First-principles data

RuNb3(PO4)6 (#146) was studied in HSE06, where its calculated smallest direct band-gap energy E_g,dir equals 2.15 eV.
Within HSE06, C4H11BBrF4N (#11) is found to have a calculated smallest direct band-gap energy E_g,dir of 6.70 eV and a calculated band gap including spin-orbit coupling of 6.64 eV.